- clean (2 × 1) Si(001) surface, gain peak (mostly the Si-H stretch of SiH bonded to C and two Si) in the infrared difference spectrum (after less before, reacting groups only, field normal to the surface, 20 cm-1 line width) of the step SiH2Cl2(g) → SiHCl2* + H* (at the two atoms of one dimer (bare Si and bare C)), 2.4 nm² cell: r2SCAN+rVV10 (remark: not checked against measurements; this method's intensities are noisy on Si and Ge, and weak ones by twofold or more; the product may have lower forms) IR band strength gained per cell, quoted for a single line with the same peak height 11 km/mol